r2SCAN+rVV10 predicts that the (10-12) surface plane of Rh$_{2}$IrTe$_{3}$ in #194 has a work function of 4.74 eV. r²SCAN gives the (001) surface plane of MgZr$_{2}$N$_{3}$ in #71 a work function of 2.11 eV. r2SCAN+rVV10 predicts that the (210) facet of Ba2HfNbO6 in Fm-3m has a work function of 1.77 eV. r²SCAN predicts that the (311) surface plane of ordered W$_{0.5}$Mo$_{0.5}$Tc in #225 has a work function of 4.15 eV. r²SCAN predicts that the (111) surface plane of Pt$_{2}$AgCd in #139 has a work function of 4.59 eV. r²SCAN gives the (20-21) surface of Mn3Co3Ge2As in P-62m a work function of 4.36 eV. r²SCAN predicts that the (10-13) surface plane of ThCoSi in #194 has a work function of 3.17 eV. r²SCAN gives the (110) surface of FeCo5Ga4 in P4/mmm a work function of 4.83 eV. r²SCAN predicts that the (110) surface of PtInTaO6 in P42nm has a work function of 6.69 eV. r²SCAN gives the (11-20) surface plane of CoZn$_{3}$ in #194 a work function of 4.38 eV. r²SCAN gives the (40-3) surface plane of YSc$_{2}$Zr$_{2}$N$_{5}$ in #12 a work function of 1.79 eV. r²SCAN gives the (210) surface plane of Pd$_{4}$CdSi$_{3}$ in #31 a work function of 4.29 eV. r²SCAN predicts that the (103) surface plane of Ta$_{3}$W$_{2}$Al in #123 has a work function of 4.81 eV. r²SCAN gives the (101) surface of LiCoB4 in Pbam a work function of 4.43 eV. r2SCAN+rVV10 predicts that the (101) surface plane of CuAu-type MgIn has a work function of 3.85 eV. r²SCAN predicts that the (112) surface plane of CaRhIr in #63 has a work function of 3.32 eV.